Calculated properties

[LAK + Boltzmann transport] clean PdSi(010) surface (MnP-type structure), primitive surface cell (remark: the same calculation in r2SCAN missed its lab check on pure metals): 1 − p, with p the Fuchs specularity parameter (0 for specular reflection) = 0.500, thickness-normalized surface resistivity contribution, Δρ·t per surface, thick film, current-direction average = 11.32 μΩ cm nm, one surface's contribution to (ρ − ρ0)d in a thick film with current along [100] = 8.78 μΩ cm nm, one surface's contribution to (ρ − ρ0)d in a thick film with current along [001] = 13.85 μΩ cm nm, diffuse scattering fraction 1 - p before relaxation (0 for specular scattering) = 0.484, (ρ_film − ρ0)·t/2 for a thick film with two identical, totally diffuse surfaces = 22.65 μΩ cm nm
[PBEsol + Boltzmann transport] fcc Al(111) roughened by a compact island of about half a monolayer of its own atoms, 111 Å² surface cell (remark: the same calculation in r2SCAN missed its lab check): 1 − p, with p the Fuchs specularity parameter (0 for specular reflection) = 0.924, surface-scattering contribution to the resistivity–thickness product per surface, thick-film limit = 8.25 μΩ cm nm
[PBEsol + SOC + Boltzmann transport] fcc Ir(111) with a flat, clean surface, primitive surface cell (remark: the same calculation in r2SCAN missed its lab check): 1 − p, with p the Fuchs specularity parameter (0 for specular reflection) = 0.490, surface-scattering contribution to the resistivity–thickness product per surface, thick-film limit = 3.06 μΩ cm nm, diffuse scattering fraction 1 - p before relaxation (0 for specular scattering) = 0.489, (ρ_film − ρ0)·t/2 for a thick film with two identical, totally diffuse surfaces = 6.23 μΩ cm nm
[r2SCAN + Boltzmann transport] Al-terminated D022 Al3Nb(001) with a flat, clean surface, primitive surface cell (remark: this method missed its lab check on pure metals): 1 − p, with p the Fuchs specularity parameter (0 for specular reflection) = 0.018, surface-scattering contribution to the resistivity–thickness product per surface, thick-film limit = 2.19 μΩ cm nm, diffuse scattering fraction 1 - p before relaxation (0 for specular scattering) = 0.020, (ρ_film − ρ0)·t/2 for a thick film with two identical, totally diffuse surfaces = 123.21 μΩ cm nm
[PBEsol + Boltzmann transport] CsCl-type RhAl(110) under a thin melt-quenched Al2O3 layer, layer of 50 atoms per nm², mean of 2 samples, 100 Å² surface cell (remark: the same calculation in r2SCAN missed its lab check on pure metals; a learned potential made the layer; a wider cell would probably scatter more): 1 − p, with p the Fuchs specularity parameter (0 for specular reflection) = 0.371, thickness-normalized surface resistivity contribution, Δρ·t per surface, thick film, current-direction average = 10.27 μΩ cm nm, one surface's contribution to (ρ − ρ0)d in a thick film with current along [001] = 12.39 μΩ cm nm, one surface's contribution to (ρ − ρ0)d in a thick film with current along [1-10] = 8.12 μΩ cm nm
[LAK + Boltzmann transport] clean, atomically flat fcc Cu(110), primitive surface cell (remark: the same calculation in r2SCAN missed its lab check): 1 − p, with p the Fuchs specularity parameter (0 for specular reflection) = 0.110, thickness-normalized surface resistivity contribution, Δρ·t per surface, thick film, current-direction average = 1.45 μΩ cm nm, one surface's contribution to (ρ − ρ0)d in a thick film with current along [1-10] = 0.42 μΩ cm nm, one surface's contribution to (ρ − ρ0)d in a thick film with current along [001] = 2.48 μΩ cm nm, diffuse scattering fraction 1 - p before relaxation (0 for specular scattering) = 0.113, (ρ_film − ρ0)·t/2 for a thick film with two identical, totally diffuse surfaces = 13.18 μΩ cm nm
[LAK + Boltzmann transport] MnP-type PdSi(010) under a thin melt-quenched TiN layer, layer of 44 atoms per nm², mean of 2 samples, 137 Å² surface cell (remark: the same calculation in r2SCAN missed its lab check on pure metals; a learned potential made the layer; so thin a layer can crystallize, which makes the result depend on the cell; a lower electronic state was found but not used): 1 − p, with p the Fuchs specularity parameter (0 for specular reflection) = 0.902, thickness-normalized surface resistivity contribution, Δρ·t per surface, thick film, current-direction average = 20.43 μΩ cm nm, one surface's contribution to (ρ − ρ0)d in a thick film with current along [100] = 15.44 μΩ cm nm, one surface's contribution to (ρ − ρ0)d in a thick film with current along [001] = 25.43 μΩ cm nm
[PBEsol + Boltzmann transport] bcc Mo(211) with one adsorbed Cl atom per cell, 146 Å² surface cell (remark: the same calculation in r2SCAN missed its lab check): 1 − p, with p the Fuchs specularity parameter (0 for specular reflection) = 0.503, thickness-normalized surface resistivity contribution, Δρ·t per surface, thick film, current-direction average = 5.60 μΩ cm nm, one surface's contribution to (ρ − ρ0)d in a thick film with current along [1-1-1] = 4.74 μΩ cm nm, one surface's contribution to (ρ − ρ0)d in a thick film with current along [01-1] = 6.45 μΩ cm nm, cross section for diffuse scattering per defect = 11.0 Å², surface-defect resistivity increase times thickness, referred to the clean surface, per 1 nm⁻² of defects = 1.23 μΩ cm nm